Simulation summary

According to rev-vdW-DF2, the band of the antisymmetric C-H stretch of CH3 bonded to Si (6 modes per cell) at the reacting site after the step O-H* + SiMe3(NMe2) → O-SiMe3* + HNMe2 on hydroxylated α-quartz SiO2(0001) with 9.7 geminal Si–OH per nm² (cell area 1.4 nm²) (remark: the product may have lower forms) has an average interatomic distance in the bonds that stretch of 1.103 Å.